Computed values

[PBE] N3Sc2Y in Immm, C_N (site 2 of 2), 6.67% C doping (remark: doubtful: the moment doesn't fit the electron count, so bands are partly filled on this k-mesh): total spin magnetic moment of the cell = 0.703 μB, max. atomic spin moment ms = 0.185 μB
[LDA] MnTiO3 in R3c, Ag substituting for Mn, 1 in 8: total spin magnetic moment of the cell = 4 μB, max. atomic spin moment ms = 4.452 μB
[PBEsol] HfZrSi2O8 in I-4, neutral Si vacancy (site 1 of 2), 24-atom cell: total spin magnetic moment of the cell = 4 μB, max. atomic spin moment ms = 0.590 μB
[LDA] GaAlP2 in P-4m2, neutral P vacancy (next to 4 Al), 32-atom cell: total spin magnetic moment of the cell = 0.997 μB, max. atomic spin moment ms = 0.042 μB
[r2SCAN] HfTiO4 (hafnium titanate) in P2_1, Nb_Ti, 12.5% Nb doping: total spin magnetic moment of the cell = 1 μB, max. atomic spin moment ms = 0.167 μB
[PBEsol] MgGeP2 (magnesium germanium phosphide) in I-42d, Va_P⁰, 32 atoms/cell: total spin magnetic moment of the cell = 0.924 μB, max. atomic spin moment ms = 0.099 μB
[r2SCAN] alpha-quartz silica, Ga_Si, substituted fraction x = 1/9: total spin magnetic moment of the cell = 1 μB, max. atomic spin moment ms = 0.199 μB
[PBE] Al2AsSb in C222, Va_Al⁰ (site 1 of 2), 24 atoms/cell (remark: doubtful): total spin magnetic moment of the cell = 0.082 μB, max. atomic spin moment ms = 0.016 μB
[RPBE] Al4SSeTe2 in Pm, P_S, substituted fraction x = 1/4 (remark: doubtful: the moment doesn't fit the electron count, so bands are partly filled on this k-mesh): total spin magnetic moment of the cell = 0.890 μB, max. atomic spin moment ms = 0.331 μB
[PBE] SSb4Se2Te3, Bi_Se (6-fold site) in a sheet, substituted fraction x = 1/4 (remark: doubtful: the moment doesn't fit the electron count, so bands are partly filled on this k-mesh): total spin magnetic moment of the cell = 0.778 μB, max. atomic spin moment ms = 0.108 μB
[r2SCAN+rVV10] 2H-tungsten diselenide in P6_3/mmc, Fe_W, 12.5% Fe doping, +4.5% biaxial strain in the (0001) plane (remark: doubtful: the moment doesn't fit the electron count, so bands are partly filled on this k-mesh): total spin magnetic moment of the cell = 2.297 μB, max. atomic spin moment ms = 2.781 μB
[rev-vdW-DF2] HfSe4Zr in P-3m1, Br_Se (site 1 of 4), substituted fraction x = 1/24 (remark: doubtful: the moment doesn't fit the electron count, so bands are partly filled on this k-mesh): total spin magnetic moment of the cell = 0.547 μB, max. atomic spin moment ms = 0.094 μB